Computed values

According to DFT-r2SCAN, the barium scandium oxide BaScO3 (No. 221) has a reflectance at 450 nm of 3 %, a reflectance at 550 nm of 3 %, a reflectance at 633 nm of 11 % and a reflectance at 650 nm of 13 %.
According to r²SCAN+U+rVV10, the cesium iron chloride Cs3FeCl5 (No. 140) has a dNN(Fe–Cl) of 2.31 Å and a dNN(Cs–Cl) of 3.39 Å.
At the DFT-r2SCAN level, the Mg-Zr-Au compound MgZrAu (No. 194) shows an unscreened free-electron (Drude) plasma energy of 3.96 eV, a lowest bare plasma energy over all polarisations of 3.28 eV, a lowest volume plasmon energy Ep of 12.68 eV, an αs (opaque sample) of 45 %, a visible light transmission (VLT) through a 10 nm film of 25 % and a width of the photon-energy range with hyperbolic dispersion of 0.00 eV.
At the DFT-r2SCAN level, the dysprosium nickel phosphide Dy2Ni12P7 (No. 174) shows a density of states at the Fermi level of 0.47 per eV per atom.
According to DFT-HSE06, KW2O2Br6 (No. 71) has a computed bandgap of 0.0 eV.
According to DFT-r2SCAN, the lithium rhodium neptunium selenide Li3RhNp2Se6 (No. 12) has a spontaneous magnetization of 0.35 T.
According to DFT-r2SCAN, Ti2Mn4Al3C3 (C2/c) has an elastic modulus c11 of 268 GPa, an elastic modulus c12 of 35.3 GPa, an elastic modulus c13 of 75.7 GPa, an elastic modulus c22 of 267 GPa, an elastic modulus c23 of 74.8 GPa and an elastic modulus c33 of 225 GPa.
According to DFT-r2SCAN, the W-Mn-Fe compound WMnFe4 (No. 216) has a reflectance at 450 nm of 55 %, a reflectance at 550 nm of 62 %, a reflectance at 633 nm of 61 % and a reflectance at 650 nm of 61 %.
According to r²SCAN+rVV10, C6H8FeN10O2S2 (No. 15) has a density of states at the Fermi level of 0.10 per eV per atom.
According to DFT-r2SCAN, the thallium cobalt neptunium sulfide TlCoNpS3 (No. 63) has an electron effective mass along a of 2.2 m_e and an electron m* (∥ c) of 2.7 m_e.
According to DFT-r2SCAN, Sc3CSbN (No. 164) has an imaginary part of the interband dielectric function at 0.5 eV of 23, an imaginary part of the interband dielectric function at 0.75 eV of 29, an imaginary part of the interband dielectric function at 1 eV of 33, an imaginary part of the interband dielectric function at 1.25 eV of 27, an imaginary part of the interband dielectric function at 1.5 eV of 16 and an imaginary part of the interband dielectric function at 2 eV of 14.
At the r²SCAN+rVV10 level, CaBi2Cu2O4Se2 (No. 139) shows an imaginary part of the interband dielectric function at 0.5 eV of 19, an imaginary part of the interband dielectric function at 0.75 eV of 9.9, an imaginary part of the interband dielectric function at 1 eV of 6.2, an imaginary part of the interband dielectric function at 1.25 eV of 2.4, an imaginary part of the interband dielectric function at 1.5 eV of 1.5 and an imaginary part of the interband dielectric function at 2 eV of 1.2.
At the DFT-HSE06 level, the tantalum tungsten sulfide Ta3WS8 (No. 44) shows a computed bandgap of 0.0 eV.
According to r²SCAN+rVV10, C4H8AsOPS2 (No. 2) has an O-site Vzz of 8.69 ×10²¹ V/m², an electric field gradient asymmetry η at the oxygen nucleus of 0.26, an unsigned quadrupole coupling constant (QCC) of O of 5.38 MHz and a highest nuclear quadrupole resonance frequency of oxygen of 1.59 MHz.
According to r²SCAN+rVV10, Ba8Sb4H2O (I4/mmm) has an electron effective mass m* of 0.28 m_e.
According to DFT-r2SCAN, FeCoIr2Be2Si2 (No. 115) has a N(EF) including spin-orbit coupling of 0.17 per eV per atom and a cohesive energy with SOC of 5.42 eV/atom.